Simulation summary

| crystal | symmetry | case | method | remark | result |
|---|---|---|---|---|---|
| ordered Ba$_{0.5}$Sr$_{0.5}$MgAg | Fmm2, No. 42 | - | PET-MAD-S 1.6 (machine-learned potential) | - | volume 29.9 Å³ per atom |
| ordered In$_{0.6}$Al$_{0.4}$As$_{0.8}$Sb$_{0.2}$ | R3m, No. 160 | - | SevenNet-l3i5 (machine-learned potential) | - | formation enthalpy -0.26 eV/atom |
| AlMg$_{2}$NaSe$_{4}$ | I$\bar{4}$2m, No. 121 | - | SG4 | - | directional harmonic mean hole mass ⟨1/m$_{h}$*⟩⁻¹ 0.517 m_e; polycrystalline shear modulus in the Voigt-Reuss-Hill approximation 10.11 GPa; Young's modulus (Voigt–Reuss–Hill average) 27.64 GPa; c$_{11}$ 68.92 GPa; c$_{12}$ 34.71 GPa |
| Al3MnY3SiGe | P-6 | AFM stacking of FM (0001) layers | GGA-PBEsol | - | mean density of states in a window of roughly ±0.4 eV centred on E$_{F}$ 0.446 states/eV per atom; maximum atom-resolved spin moment 2.446 Bohr magnetons; energy difference ΔE with respect to the ferromagnetically initialised state -73.20 meV per Mn atom |
| VSc$_{2}$PO$_{8}$ | I$\bar{4}$m2, No. 119 | P = 6 GPa | GGA-PBEsol | - | volume 10.7 Å³ per atom |
| MoCrPt6 | P4/mmm | +1% biaxial strain in the (100) plane | GGA-PBEsol | - | net magnetization 0.53 μB per atom |
| RuB2-type OsB$_{2}$ | - | - | optPBE-vdW | - | mean density of states in a window of roughly ±0.2 eV centred on E$_{F}$ 0.210 states/eV per atom |
| VCr2GaO6 | R3 | - | GGA-PBEsol | not the ground state | mean density of states in a window of roughly ±0.2 eV centred on E$_{F}$ 0.417 states/eV per atom; spin polarisation near the Fermi level 99.17 %; maximum atom-resolved spin moment 2.886 Bohr magnetons |